In-Ga-O in the amorphous phase (In:Ga at. ratio 1:1), O atom (bonded to 1 In and 2 Ga; 3.62 Å from the defect) at interstitial H (charge -1; as a hydroxyl; nearest metals In at 2.6 Å, In at 2.7 Å, Ga at 2.8 Å, In at 2.8 Å and In at 3.0 Å); r²SCAN (remark: such values missed their lab check; a learned potential made the glass; the structure isn't a minimum in HSE06; metals trap two of the electrons, and in HSE06 such forms are almost never as stable as charge +1; includes a lasting rearrangement of the glass); ¹⁷O quadrupole coupling C_Q (eQV_zz/h) 5.27 MHz; quadrupolar asymmetry parameter ηQ 0.34
non-crystalline In–Ga–Zn oxide with [In]:[Ga]:[Zn] = 2:1:3, O atom (bonded to 1 In, 1 Ga and 1 Zn; 2.89 Å from the defect) at an O vacancy holding one H (charge +1; as H on metal; the missing O was bonded to 2 In, 1 Ga and 1 Zn; nearest metals In at 2.1 Å, In at 2.3 Å, Ga at 2.3 Å, Zn at 3.0 Å and Zn at 3.4 Å); HSE06 on r2SCAN geometries (remark: such values missed their lab check; a learned potential made the glass); ¹⁷O quadrupole coupling C_Q (eQV_zz/h) 4.69 MHz
reduced-density amorphous InGaZnO4 (ρ = 5.53 g cm⁻³), O atom (bonded to 1 In, 1 Ga and 1 Zn; 3.41 Å from the defect) at interstitial H (charge -1; as a hydroxyl; nearest metals Ga at 2.3 Å, Zn at 2.6 Å, In at 2.8 Å, In at 2.8 Å and Zn at 2.9 Å); r²SCAN (remark: such values missed their lab check; a learned potential made the glass; it may ionize in a larger cell; metals trap two of the electrons, and in HSE06 such forms are almost never as stable as charge +1; includes a lasting rearrangement of the glass); ¹⁷O quadrupole coupling C_Q (eQV_zz/h) 5.99 MHz; quadrupolar asymmetry parameter ηQ 0.56
In-Ga-O in the amorphous phase (In:Ga at. ratio 2:1), O atom (bonded to 2 In and 1 Ga at 1.83 to 2.18 Å), pristine, quenched model 1; r²SCAN (remark: such values missed their lab check; a learned potential made the glass); ¹⁷O quadrupole coupling C_Q (eQV_zz/h) 5.80 MHz; quadrupolar asymmetry parameter ηQ 0.15
amorphous In-Ga-Zn oxide (In:Ga:Zn = 3:1:1), O atom (bonded to 2 In and 2 Zn; 2.60 Å from the defect) at interstitial H (charge +1; as a hydroxyl; nearest metals In at 2.5 Å, Zn at 2.6 Å, In at 2.8 Å, In at 2.8 Å and Zn at 2.8 Å); r²SCAN (remark: such values missed their lab check; a learned potential made the glass; includes a lasting rearrangement of the glass); ¹⁷O quadrupole coupling C_Q (eQV_zz/h) 2.25 MHz; quadrupolar asymmetry parameter ηQ 0.64
amorphous In-Ga-Zn oxide (In:Ga:Zn = 1:1:2), O atom (neighbours Ga at 1.86 Å (which has 4 O), Zn at 1.99 Å (4 O), In at 2.17 Å (4 O), Zn at 2.21 Å (5 O); 3.74 Å from the defect) at an O vacancy (charge 0; the missing O was bonded to 2 In and 2 Zn; nearest metals Zn at 1.7 Å, In at 1.8 Å, In at 2.5 Å, Zn at 2.6 Å and Zn at 3.5 Å); r²SCAN (remark: such values missed their lab check; a learned potential made the glass); ¹⁷O quadrupole coupling C_Q (eQV_zz/h) 3.84 MHz; quadrupolar asymmetry parameter ηQ 0.59
Ga-Zn-O in the amorphous phase (Ga:Zn at. ratio 1:2), O atom (bonded to 1 Ga and 3 Zn; 2.85 Å from the defect) at an O vacancy holding one H (charge +1; as H on metal; the missing O was bonded to 2 Ga and 1 Zn; nearest metals Ga at 1.8 Å, Zn at 1.9 Å, Zn at 2.5 Å, Ga at 3.2 Å and Zn at 3.6 Å); HSE06 on r2SCAN geometries (remark: such values missed their lab check; a learned potential made the glass; includes a lasting rearrangement of the glass); ¹⁷O quadrupole coupling C_Q (eQV_zz/h) 1.73 MHz
amorphous In-Ga-Zn oxide (In:Ga:Zn = 4:2:3), O atom (bonded to 1 In, 1 Ga and 2 Zn; 2.86 Å from the defect) at interstitial H (charge -1; as H on metal; nearest metals In at 2.0 Å, In at 2.0 Å, In at 2.3 Å, Zn at 3.0 Å and Zn at 3.0 Å); HSE06 on r2SCAN geometries (remark: such values missed their lab check; a learned potential made the glass; usually not the lowest form at this charge; includes a lasting rearrangement of the glass); ¹⁷O quadrupole coupling C_Q (eQV_zz/h) 3.02 MHz
non-crystalline In–Ga–Zn oxide with [In]:[Ga]:[Zn] = 1:3:2, O atom (bonded to 1 In and 2 Ga; 2.46 Å from the defect) at an O vacancy (charge 0; the missing O was bonded to 1 In and 3 Ga; nearest metals Ga at 1.4 Å, Ga at 1.5 Å, Ga at 2.4 Å, In at 2.4 Å and Ga at 3.2 Å); HSE06 on r2SCAN geometries (remark: such values missed their lab check; a learned potential made the glass); ¹⁷O quadrupole coupling C_Q (eQV_zz/h) 4.81 MHz
amorphous In-Ga-Zn oxide (In:Ga:Zn = 2:1:1), O atom (bonded to 2 In and 1 Ga at 1.81 to 2.12 Å), defect-free, quenched sample 6; r²SCAN (remark: such values missed their lab check; a learned potential made the glass); ¹⁷O quadrupole coupling C_Q (eQV_zz/h) 5.54 MHz; quadrupolar asymmetry parameter ηQ 0.27
non-crystalline In–Ga–Zn oxide with [In]:[Ga]:[Zn] = 3:1:2, O atom (bonded to 2 In, 1 Ga and 1 Zn; 2.68 Å from the defect) at interstitial H (charge -1; as H on metal; nearest metals Zn at 1.8 Å, In at 1.9 Å, Zn at 2.5 Å, In at 2.7 Å and Ga at 3.3 Å); HSE06 on r2SCAN geometries (remark: such values missed their lab check; a learned potential made the glass; usually not the lowest form at this charge; includes a lasting rearrangement of the glass); ¹⁷O quadrupole coupling C_Q (eQV_zz/h) -2.96 MHz
amorphous-phase Ga2O3, O atom (bonded to 3 Ga at 1.85 to 1.93 Å) (the lower in coupling of 2 such), pristine, quenched model 3; r2SCAN with semicore states (remark: such values missed their lab check; a learned potential made the glass); ¹⁷O quadrupole coupling C_Q (eQV_zz/h) 5.50 MHz